DFT results

Ca₃PbS₈Sr₄ in #166
functional: HSE
calculated band-gap energy (incl. SOC): 3.02 eV

AgTh2V3O12 in I41/amd
functional: HSE
calculated band-gap energy (incl. SOC): 2.84 eV

Al₅Cd₆Cu₆GeS₁₈ in #1
functional: r2SCANh
calculated band-gap energy (incl. SOC): 1.59 eV
theoretical density: 4.11 g/cm^3
energy relative to competing phases: 44 meV/atom

Ca₇F₄₈Ge₇Pb₂ in #1
functional: HSE
calculated band-gap energy (incl. SOC): 4.89 eV

Lu12AuTa3O26(O2) in P2
functional: r2SCANh
calculated band-gap energy (incl. SOC): 2.03 eV
theoretical density: 9.63 g/cm^3
energy relative to competing phases: 104 meV/atom

InNb₁₀O₄₀ReSr₈Tl₄ in #83
functional: r²SCAN
calculated band-gap energy (incl. SOC): 1.36 eV

Ga₁₁Ge₂In₁₂P₂₃ in #25
functional: r2SCANh
calculated band-gap energy (incl. SOC): 0.84 eV
theoretical density: 4.53 g/cm^3
energy relative to competing phases: 58 meV/atom

B₁₄BaGe₄K₂N₁₄ in #1
functional: HSE
calculated band-gap energy (incl. SOC): 1.81 eV

Cs₅F₂₆O₄SbTe₄ in #1
functional: HSE
calculated band-gap energy (incl. SOC): 5.07 eV

As₆Ga₂₈NP₂₁ in #146
functional: r2SCANh
calculated band-gap energy (incl. SOC): 1.87 eV
theoretical density: 4.49 g/cm^3
energy relative to competing phases: 29 meV/atom

O₄₈SnSr₁₅Ti₁₆ in #107
functional: r²SCAN
calculated band-gap energy (incl. SOC): 1.77 eV

Ba2Sr2Ca2H7Cl4F in Pccm
functional: HSE
calculated band-gap energy (incl. SOC): 2.78 eV

Mg8Mo16O55Te in P1
functional: HSE
calculated band-gap energy (incl. SOC): 2.58 eV
theoretical density: 3.47 g/cm^3
energy relative to competing phases: 26 meV/atom

IrLa₈MoNb₇O₄₈Ti₇ in #1
functional: r2SCANh
calculated band-gap energy (incl. SOC): 1.83 eV
theoretical density: 5.80 g/cm^3
energy relative to competing phases: 13 meV/atom

AuCd₆GaMg₂₄S₃₂ in #215
functional: r2SCANh
calculated band-gap energy (incl. SOC): 2.30 eV
theoretical density: 2.88 g/cm^3
energy relative to competing phases: 45 meV/atom

Ca₁₁O₁₂Pb in #164
functional: HSE
calculated band-gap energy (incl. SOC): 2.75 eV
theoretical density: 4.10 g/cm^3
energy relative to competing phases: 36 meV/atom

AsB₃Ca₉O₉Sb₂ in #193
functional: HSE
calculated band-gap energy (incl. SOC): 2.89 eV

Na3Sr2CaIn3O9 in C2
functional: HSE
calculated band-gap energy (incl. SOC): 3.98 eV

Sr7PbS8 in Fm-3m
functional: HSE
calculated band-gap energy (incl. SOC): 3.27 eV